DFT results

Crystal; Space group; Theory; Result
Zr24OsW7N48; Cm; DFT (r2SCAN); "crystallographic density Dx 7.22 g/cm^3; E_coh per atom 6.75 eV per atom"
trigonal BiCdSbO6; No. 149; hybrid DFT (HSE06); calculated band-gap energy 2.20 eV
Ba3Rh4Zn4; I-43m; DFT (r2SCAN); "modulus of rigidity 32 GPa; elastic modulus (E) 83 GPa"
tetragonal K8Mg7InOF23 (100) surface; No. 99; r2SCAN+rVV10; surface formation energy 0.69 J/m²
tetragonal FeRh (iron rhodium); No. 129; DFT (r2SCAN); "energy above the lowest-energy combination of other phases 37 meV atom⁻¹; DOS(EF) 0.60 per eV per atom"
monoclinic In2(NH2)S2F (100) surface; No. 12; HSE06, as a correction to r2SCAN+rVV10; "HSE06 ionization potential of the most stable surface 6.87 eV; HSE06 electron affinity 4.96 eV"
tetragonal Mg4NiRh6As6; No. 119; DFT (r2SCAN); ΔHf -0.67 eV per atom
rhombohedral Ru2Pt (0001) surface; No. 166; DFT (r2SCAN); r2SCAN E_ads(H2O, molecular) -0.26 eV